First-principles data

| Crystal | Symmetry | Functional | Bulk modulus B [GPa] |
|---|---|---|---|
| PtF2Br2 | Cmmm | rVV10 | 34 |